First-principles data

Nd2MgSb4 in P-4m2 was studied in r2SCAN meta-GGA, where its plasma energy ħω_p (r2SCAN) equals 3.44 eV, its r2SCAN resistivity of a square wire of width 8 nm at 300 K equals 59.3 μΩ·cm, its r2SCAN electron-phonon resistivity at 77 K in the Ziman approximation equals 7.92 μΩ·cm, its τ_Drude (300 K, r2SCAN) equals 10.3 fs, its temperature coefficient of resistivity (TCR) due to electron-phonon scattering at 300 K, calculated with r2SCAN equals 0.347 % per K and its resistivity anisotropy ρ_max/ρ_min (r2SCAN) equals 26.69.
Within r2SCAN meta-GGA, Sc2Cd3In3 in Pmmm is found to have a plasma energy ħω_p (r2SCAN) of 5.05 eV, a r2SCAN resistivity of a square wire of width 8 nm at 300 K of 29.5 μΩ·cm, a r2SCAN electron-phonon resistivity at 77 K in the Ziman approximation of 2.44 μΩ·cm, a Drude transport lifetime τ_tr at T = 300 K of 14.2 fs, a temperature coefficient of resistivity (TCR) due to electron-phonon scattering at 300 K, calculated with r2SCAN of 0.353 % per K and a resistivity anisotropy ρ_max/ρ_min (r2SCAN) of 1.03.